Calculated properties

m-hafnium(IV) oxide, Sn_Hf-N_i associate, charge +2, spin 1/2, about C1 symmetry, nucleus: O with 1 N at 1.34 Å and 2 Hf at 2.19 to 2.26 Å, 1.34 Å from the atom with the most spin | r2SCAN on HSE06 geometries | electric quadrupole interaction constant eQV_zz/h of O-17 -11.3 MHz | site spin magnetisation (Voronoi-cell integration) 0.149 electrons
alpha-Al2O3 (R-3c), interstitial Mo, charge +2, spin 1, about S6 symmetry, nucleus: O with 4 Al at 1.86 to 1.99 Å, 3.3 Å from the atom with the most spin, mean of 6 alike | r2SCAN on HSE06 geometries | electric quadrupole interaction constant eQV_zz/h of O-17 2.27 MHz | site spin magnetisation (Voronoi-cell integration) 0.001 electrons